bare Ag(111), ordered monolayer of C6H6O (R-OH → RO* + ½ H2, R = phenyl), 3.97 molecules per nm², 2 per cell by optB88-vdW on rev-vdW-DF2 geometries (remark: not checked against measurements; noisy by about 0.05 eV) => substrate work function before coating 4.81 eV
adsorbate-free TiC(100), ordered monolayer of the thiol C6H6S (R-SH → RS* + ½ H2, R = phenyl), grafting density 3.57 molecules/nm², 1 per simulation cell by optB88-vdW on rev-vdW-DF2 geometries (remark: not checked against measurements; noisy by about 0.05 eV) => substrate work function before coating 4.70 eV
pristine Ta(110), ordered monolayer of the phosphonic acid C6H7O3P (R-PO(OH)2 → RPO3* + H2, R = phenyl), grafting density 5.21 molecules/nm², 2 per simulation cell by optB88-vdW on rev-vdW-DF2 geometries (remark: not checked against measurements; noisy by about 0.05 eV) => substrate work function before coating 4.99 eV
pristine Al(111), ordered monolayer of the phosphonic acid C11H26NO3P (R-PO(OH)2 → RPO3H* + ½ H2, R = 11-aminoundecyl), grafting density 4.15 molecules/nm², 2 per simulation cell by BEEF-vdW on rev-vdW-DF2 geometries (remark: not checked against measurements) => substrate work function before coating 4.27 eV
pristine Ir(111), ordered monolayer of the phosphonic acid C11H26NO3P (R-PO(OH)2 → RPO3H* + ½ H2, R = 11-aminoundecyl), grafting density 3.93 molecules/nm², 1 per simulation cell by r2SCAN+rVV10 on rev-vdW-DF2 geometries (remark: not checked against measurements) => substrate work function before coating 5.63 eV
bare RuO2(110), ordered monolayer of the amine C18H39N (R-NH2 → RNH2*, R = octadecyl), 5.1 molecules per nm², 2 per cell by rev-vdW-DF2 (remark: not checked against measurements; r2SCAN+rVV10's magnetism here may be an artefact) => substrate work function before coating 5.68 eV
bare Cu(100), ordered monolayer of the amine C10H6F17N (R-NH2 → RNH2*, R = 1H,1H,2H,2H-perfluorodecyl), 2.63 molecules per nm², 1 per cell by optB88-vdW on rev-vdW-DF2 geometries (remark: not checked against measurements; noisy by about 0.05 eV) => substrate work function before coating 4.85 eV
bare (0001) surface of θ-TaN ending in an Ta layer, ordered monolayer of the thiol C10H5F17S (R-SH → RS* + ½ H2, R = 1H,1H,2H,2H-perfluorodecyl), grafting density 2.69 molecules/nm², 1 per simulation cell by optB88-vdW on rev-vdW-DF2 geometries (remark: not checked against measurements; noisy by about 0.05 eV) => substrate work function before coating 5.27 eV